Computed values

| formula | space group | experiment | theory | ΔE$_{f}$ [eV atom⁻¹] |
|---|---|---|---|---|
| Pd$_{3}$Au$_{2}$In$_{2}$ | R$\bar{3}$m | - | DFT-r2SCAN | -0.38 |
| Hg4As2O7 | Pnma | - | DFT-r2SCAN | -0.90 |
| CrMnP$_{2}$ | Pmc2$_{1}$ | - | DFT-r2SCAN | -0.54 |
| La$_{2}$NiPt$_{3}$Al$_{4}$ | P$\bar{4}$m2 | - | DFT-r2SCAN | -1.04 |
| Cs$_{3}$Sc$_{3}$NpS$_{8}$ | R$\bar{3}$m | - | r2SCAN+rVV10 | -1.99 |
| ordered Cu$_{3}$Ge$_{0.75}$Si$_{0.25}$ | P4/mmm | - | DFT-r2SCAN | 0.02 |
| Ag$_{8}$Se$_{6}$S | Pm$\bar{3}$ | - | r2SCAN+rVV10 | -0.02 |
| Ca$_{2}$Mn$_{2}$C$_{2}$N | C2/m | - | DFT-r2SCAN | -0.40 |
| K3MoN3 | Cmcm | - | DFT-r2SCAN | -0.53 |
| Mg$_{2}$PaPuO$_{8}$ | Cmmm | - | DFT-r2SCAN | -2.97 |
| Li$_{2}$AlBS$_{4}$ | I$\bar{4}$ | - | DFT-r2SCAN | -1.17 |
| ordered Sr$_{3}$Mg$_{1.5}$Zn$_{0.5}$ | P2$_{1}$/m | - | DFT-r2SCAN | -0.03 |
| CuMnGaS$_{3}$ | Cm | - | DFT-r2SCAN | -0.82 |
| Rh$_{2}$Ta$_{9}$S$_{6}$ | P$\bar{6}$2m | - | DFT-r2SCAN | -0.83 |
| Rh2CuGa | Fm-3m | - | DFT-r2SCAN | -0.41 |
| YPd2F11 | I4/mcm | - | DFT-r2SCAN | -2.23 |
| Rh$_{2}$PdB$_{2}$ | Cc | - | DFT-r2SCAN | -0.31 |
| IrTeSe | P3m1 | - | r2SCAN+rVV10 | -0.29 |
| C$_{18}$H$_{12}$N$_{2}$O | Pc | - | r2SCAN+rVV10 | -0.03 |
| hexagonal cesium manganese trifluoride | P6$_{3}$/mmc | - | r2SCAN+U | -3.02 |
| Ba$_{7}$Ga$_{4}$Ge$_{9}$ | Fmm2 | - | DFT-r2SCAN | -0.65 |
| Ca$_{3}$Te$_{2}$Se | P$\bar{3}$m1 | - | r2SCAN+rVV10 | -2.04 |
| AgF$_{2}$ (silver difluoride) | Pbcn | AgF2 (distorted rutile type): formation enthalpy -365 kJ/mol | r2SCAN+rVV10 | -1.30 |
| Y4Sb3 | I-43d | - | r2SCAN+rVV10 | -1.21 |
| Hf$_{2}$CoB$_{2}$ | P4/mbm | - | DFT-r2SCAN | -0.73 |
| ScCuSn | F$\bar{4}$3m | - | DFT-r2SCAN | -0.61 |
| Ag4PbP10 | R3m | - | DFT-r2SCAN | -0.07 |
| AgBiSnSe$_{4}$ | Imma | - | r2SCAN+rVV10 | -0.34 |
| Y6Se3S2 | C2/m | - | DFT-r2SCAN | -1.93 |
| ScV$_{6}$Ge$_{6}$ | P6/mmm | - | DFT-r2SCAN | -0.47 |
| LaAuGa4 | P21/m | - | DFT-r2SCAN | -0.51 |
| Cs$_{2}$ZrAs$_{2}$O$_{6}$ | P$\bar{3}$m1 | - | DFT-r2SCAN | -2.17 |